DFT results

[revTPSS] γ-Si3N4 (remark: doubtful): hole mass (harmonic mean over directions) = 0.759 m_e
[DFT (LDA)] MnRh3B2C2 in P-6m2, +1.2% uniaxial deformation along [0001]: lattice constant a = 3.150 Å, lattice constant c = 8.681 Å, density = 9.111 g/cm³, mean distance to the nearest neighbour = 1.965 Å, shortest distance from C to its first shell of neighbours = 1.545 Å, longest distance from C to its first shell of neighbours = 1.545 Å
[DFT (LDA)] HfZrN2 in P-6m2, +2.25% biaxial strain in the (10-10) plane: density of states within about 0.2 eV of the Fermi level = 0.283 states/eV per atom
[LDA+U] LuSr2VO6 in P4/mmm: density of states within about 0.2 eV of the Fermi level = 0.167 states/eV per atom
[PBE+D3(BJ)] CdSn3Cu2O6 in P4mm, -1.5% equibiaxial strain in (001): net moment = 0.02 μB/atom
[DFT-PBE] PtNi3 in C2/m, +1% uniaxial deformation along [001]: volume = 12.3 Å³/atom
[DFT (LDA)] antifluorite Na2O, -2.4% uniaxial deformation along [111]: lowest optical phonon at the zone centre (negative if imaginary) = 254.7 cm⁻¹, mean electronic relative permittivity = 3.119, long-wavelength refractive index (mean over directions) = 1.766
[SevenNet-0 (machine-learned potential)] Li6Hf2S7 in C2/c: lowest optical phonon at the zone centre (negative if imaginary) = 47.18 cm⁻¹
[DFT-PBEsol] sphalerite ZnSe: bulk modulus = 65 GPa; vs measured: bulk modulus = 62 GPa (zincblende, ultrasonic)
[PET-OMat-S (machine-learned potential)] Hf3ZrO8 in P-4m2, -1% equibiaxial strain in (001): energy relative to the unstrained cell = 4.021 meV/atom, mean in-plane stress, positive in tension = -5.759 GPa
[MACE-MPA-0 (machine-learned potential)] SnSiO4 in Cmmm: energy of formation = -2.18 eV/atom
[MACE-MPA-0+D3(BJ) (machine-learned potential)] Y2PbZrO6 in R32: volume = 14.9 Å³/atom
[optB88-vdW] CaLa2Hf in P-3m1 (remark: without LO-TO splitting): top optical phonon = 117 cm-1
[r2SCAN+rVV10] TiAs in P63/mmc, -1% uniaxial deformation along [1-100]: density of states within about 0.2 eV of the Fermi level = 0.463 states/eV per atom
[WC] RhFe4 in R-3m: net moment = 1.99 μB/atom; vs measured: Fe0.8Rh0.2 (alloy): saturation moment per atom = 2.42 μB
[DFT (r2SCAN)] Na2S in P63/mmc: elastic constant C33 = 34.88 GPa, elastic constant C44 = 21.42 GPa